Simulation summary

With PBEsol on HSE06 geometries, we obtain for a Zr atom occupying a Si lattice site paired with a Hf atom occupying a Si lattice site in low quartz (silica) (charge +1, spin 1/2, about C1 symmetry, nucleus: Si with 4 O at 1.59 to 1.63 Å, 3.53 Å from the atom with the most spin) (remark: the isotropic part lacks core polarization) an isotropic part of the ²⁹Si hyperfine tensor of 5.35 MHz and an axial component b of the ²⁹Si hyperfine tensor (A∥ = a + 2b) of -0.48 MHz.

With r2SCAN on HSE06 geometries, we obtain for Si on the Hf site paired with a B atom occupying a Si lattice site in tetragonal hafnium silicate in I4$_{1}$/amd (charge 0, spin 1/2, about C1 symmetry, nucleus: Si with 4 O at 1.57 to 1.67 Å, 3.25 Å from the atom with the most spin) (remark: a lower, rearranged state exists; the isotropic part lacks core polarization) an isotropic part of the ²⁹Si hyperfine tensor of 2.02 MHz and an axial component b of the ²⁹Si hyperfine tensor (A∥ = a + 2b) of -0.42 MHz.

Calculations on a substitutional Zn impurity paired with a substitutional Te impurity in silicon (charge +1, spin 1/2, about Cs symmetry, nucleus: Si with 1 Zn at 2.32 Å and 3 Si at 2.34 Å, 4.04 Å from the atom with the most spin) with DD-PBE0 on HSE06 geometries (remark: probably depends on the cell's size; rough, as it's sensitive to the k-mesh; the isotropic part lacks core polarization) yield an isotropic part of the ²⁹Si hyperfine tensor of 7.37 MHz and an axial component b of the ²⁹Si hyperfine tensor (A∥ = a + 2b) of -1.30 MHz.

Calculations on S on C's site next to interstitial F in 4H-SiC in P63mc (4H polytype, charge 0, spin 1/2, on the hexagonal site of C, about Cs symmetry, nucleus: Si with 3 C at 1.84 to 1.85 Å and 1 S at 2.16 Å, with the most spin) with DD-PBE0 on HSE06 geometries (remark: probably depends on the cell's size; a mean over unlike nuclei or directions; the isotropic part lacks core polarization) yield an isotropic part of the ²⁹Si hyperfine tensor of -36.7 MHz and an axial component b of the ²⁹Si hyperfine tensor (A∥ = a + 2b) of -19.6 MHz.

With HSE06, we obtain for Si on the N site paired with a Hf atom occupying a Si lattice site in beta-silicon nitride in P6$_{3}$/m (charge -2, spin 1/2, on the N site with 3 Si at a mean 1.74 Å, about C1 symmetry, nucleus: Si with 4 N at 1.70 to 1.75 Å, 5.11 Å from the atom with the most spin) (remark: the isotropic part lacks core polarization) an isotropic part of the ²⁹Si hyperfine tensor of -6.14 MHz and an axial component b of the ²⁹Si hyperfine tensor (A∥ = a + 2b) of -1.02 MHz.

With HSE06, we obtain for N on O's site next to Si on Hf's site in HfZrO4 in Pc (polar orthorhombic phase, Hf and Zr in alternate (001) planes, charge +2, spin 1/2, on the O site with 2 Hf and 2 Zr at a mean 2.19 Å, about C1 symmetry, nucleus: Si with 3 O at 1.64 to 1.66 Å and 1 N at 1.81 Å, part of the defect, 1.81 Å from the atom with the most spin) (remark: the isotropic part lacks core polarization) an isotropic part of the ²⁹Si hyperfine tensor of 27.0 MHz and an axial component b of the ²⁹Si hyperfine tensor (A∥ = a + 2b) of 0.71 MHz.

Calculations on a P atom occupying a Si lattice site in zircon-type ZrSiO$_{4}$ (charge -2, spin 1/2, about C1 symmetry, nucleus: Si with 4 O at 1.66 to 1.74 Å and 1 P at 2.45 Å, 2.45 Å from the atom with the most spin) with DD-PBE0 on HSE06 geometries (remark: this charge is never the stable one; the isotropic part lacks core polarization) yield an isotropic part of the ²⁹Si hyperfine tensor of -40.2 MHz and an axial component b of the ²⁹Si hyperfine tensor (A∥ = a + 2b) of -4.63 MHz.

Calculations on a Co atom occupying a Si lattice site in zinc-blende Si$_{0.5}$Ge$_{0.5}$ (an ordered alloy, charge -2, spin 3/2, about Td symmetry, nucleus: Si with 4 Ge at 2.39 to 2.40 Å, 7.86 Å from the atom with the most spin, mean of 12 alike) with PBEsol on HSE06 geometries (remark: the isotropic part lacks core polarization) yield an isotropic part of the ²⁹Si hyperfine tensor of -2.77 MHz and an axial component b of the ²⁹Si hyperfine tensor (A∥ = a + 2b) of -0.54 MHz.

With r2SCAN on HSE06 geometries, we obtain for N on the O site paired with a B atom occupying a Si lattice site in orthorhombic disilicon dinitride oxide in Cmc2$_{1}$ (charge +1, spin 1/2, about C1 symmetry, nucleus: Si with 1 O at 1.60 Å and 3 N at 1.70 to 1.81 Å, 2.68 Å from the atom with the most spin) (remark: the isotropic part lacks core polarization) an isotropic part of the ²⁹Si hyperfine tensor of -48.7 MHz and an axial component b of the ²⁹Si hyperfine tensor (A∥ = a + 2b) of -4.54 MHz.

Calculations on Si on Zr's site next to Ti on Zr's site in monoclinic ZrO2 in P21/c (charge -1, spin 1/2, about C1 symmetry, nucleus: Si with 4 O at 1.64 to 1.71 Å and 1 Ti at 2.84 Å, part of the defect, 2.84 Å from the atom with the most spin) with PBEsol on HSE06 geometries (remark: the isotropic part lacks core polarization) yield an isotropic part of the ²⁹Si hyperfine tensor of -11.1 MHz and an axial component b of the ²⁹Si hyperfine tensor (A∥ = a + 2b) of -0.50 MHz.

With HSE06, we obtain for a Si atom occupying a La lattice site paired with a N atom occupying an O lattice site in hexagonal lanthana in P$\bar{3}$m1 (charge +1, spin 1/2, on the O site with 6 La at a mean 2.73 Å, about Cs symmetry, nucleus: Si with 4 O at 1.65 to 1.68 Å, part of the defect, 3.62 Å from the atom with the most spin) (remark: this charge is never the stable one; the isotropic part lacks core polarization) an isotropic part of the ²⁹Si hyperfine tensor of 0.86 MHz and an axial component b of the ²⁹Si hyperfine tensor (A∥ = a + 2b) of -0.36 MHz.

Calculations on a N-site vacancy paired with a Si atom occupying an Al lattice site in aluminum nitride (charge +1, spin 1/2, about Cs symmetry, nucleus: Si with 3 N at 1.79 to 1.80 Å, part of the defect and with the most spin) with DD-PBE0 on HSE06 geometries (remark: the isotropic part lacks core polarization) yield an isotropic part of the ²⁹Si hyperfine tensor of -682 MHz and an axial component b of the ²⁹Si hyperfine tensor (A∥ = a + 2b) of -39.6 MHz.

Calculations on a Sr atom occupying a Hf lattice site paired with a Si atom occupying a Hf lattice site in monoclinic hafnia in P2$_{1}$/c (charge -1, spin 1/2, about C1 symmetry, nucleus: Si with 5 O at 1.67 to 1.84 Å, part of the defect, 3.0 Å from the atom with the most spin) with PBEsol on HSE06 geometries (remark: this charge is never the stable one; the isotropic part lacks core polarization) yield an isotropic part of the ²⁹Si hyperfine tensor of 17.0 MHz and an axial component b of the ²⁹Si hyperfine tensor (A∥ = a + 2b) of -0.49 MHz.